DFT results

RPBE at r²SCAN's lattice gives Si-site Mg paired with C-site N (Mg_Si–N_C) in 4H-silicon carbide (space group No. 186) (4H polytype, charge -1, Cs symmetry) a mean distance from N to 3 Si neighbours (for the defect's N) of 1.823 Å.

PBEsol at r²SCAN's lattice gives C on a lattice site paired with N on a lattice site (C_Si–N_Si) in diamond cubic silicon (charge 0, C3v symmetry) a mean distance from N to 3 Si neighbours (for the defect's N, 64-site cell, one k-point) of 1.840 Å and a mean distance from C to 3 Si neighbours (for the defect's C, 64-site cell, one k-point) of 1.885 Å.

HSE06 at r²SCAN's lattice predicts that interstitial N (N_i) in β-silicon nitride (charge -3, C3h symmetry) has a mean distance from N to 3 Si neighbours (for the defect's N) of 1.739 Å.